r2SCAN gives Zn substituting for Cu (next to 8 Ni and 4 Sn) in Ni3AgCu2Sn2 [Cmmm] (12.5% Zn) a density of states within about 0.4 eV of the Fermi level of 0.447 states/eV per atom. LAK gives ZrMoN2 [P-6m2] a density of states within about 0.4 eV of the Fermi level of 0.370 states/eV per atom. PBEsol gives trigonal NbWCN [No. 156] a density of states within about 0.4 eV of the Fermi level of 0.271 states/eV per atom. PW91 predicts that HfZr2Ti2N5 [R3m] has a density of states within about 0.4 eV of the Fermi level of 0.357 states/eV per atom. PBEsol gives monoclinic AlAuGa$_4$In$_2$Sb$_8$ [Cm] a density of states within about 0.4 eV of the Fermi level of 0.237 states/eV per atom. PBEsol predicts that Ta substituting for Hf in C15 HfZn2 [Fd-3m] (25% Ta) (remark: doubtful) has a density of states within about 0.4 eV of the Fermi level of 0.818 states/eV per atom. PBEsol predicts that the point defect Co$_{Cu}$ in hexagonal Ni$_3$Cu$_3$Sn$_2$ [No. 187] (16.7% Co doping) has a density of states within about 0.4 eV of the Fermi level of 0.602 states/eV per atom and a spin polarisation near the Fermi level of -4.66 %. PBE gives orthorhombic Pt$_2$CoNiCu$_4$Al$_8$ [No. 42] a density of states within about 0.4 eV of the Fermi level of 0.305 states/eV per atom and an energy of mixing from PtNiCu2Al4 and PtCoCu2Al4 in the Pmm2 structure of 0.650 meV/atom. LDA predicts that the point defect N$_{C}$ in hexagonal ZrC [No. 194] (substitution level 1/16) has a density of states within about 0.4 eV of the Fermi level of 0.142 states/eV per atom. LDA gives monoclinic In$_4$Al$_2$N$_5$P [No. 8] a density of states within about 0.4 eV of the Fermi level of 0.064 states/eV per atom. PBE predicts that orthorhombic HfGeSi [No. 22] has a density of states within about 0.4 eV of the Fermi level of 0.307 states/eV per atom. r2SCAN predicts that tetragonal FeCo$_3$ [No. 123] has a density of states within about 0.4 eV of the Fermi level of 0.738 states/eV per atom, a spin polarisation near the Fermi level of -65.63 % and a largest spin moment on one atom of 2.807 μB.